Computed values

At the HSE06 level, Pb₂Rb₂Se₄Sr (space group C2/m, #12) shows a minimum optical phonon frequency ω_min at the Γ point (imaginary modes negative) of 21.85 1/cm.
At the r2SCAN level, AlGa₂N₄Sc (space group I4̄, #82) shows a minimum optical phonon frequency ω_min at the Γ point (imaginary modes negative) of 209.7 1/cm, an average electronic part of the relative permittivity of 5.495, a directionally averaged long-wavelength refractive index of 2.344 and a birefringence Δn (ne − no) of 0.007.